Simulation summary

An ordered alloy with beryllium at a site fraction x = 1/16 on the tungsten sublattice of W (Im3̄m) (neutral W15Be cell of symmetry Pm-3m) was studied in r²SCAN (remark: good to about 1 Å³), where its (V_alloy − V_host) per Be atom equals -4.9 Å3.